Simulation summary

We ran ωB97M-V//r2SCAN+rVV10 on the reaction O-H* + O-Ta(NMe2)4* → (O)2Ta(NMe2)3* + HNMe2 (later ligand exchange; following O-H* + Ta(NMe2)5 → O-Ta(NMe2)4* + HNMe2; the grafted Ta is bonded to one O of the surface) on hydroxylated hexagonal La2O3(0001), with 10.0 OH per nm² (1.20 nm² cell) (remark: r2SCAN+rVV10 missed its lab check on barriers) and found that its energy barrier from a local minimum to a saddle point, largest along the path is 0.42 eV and its Ea,rev (from an intermediate) is 0.18 eV.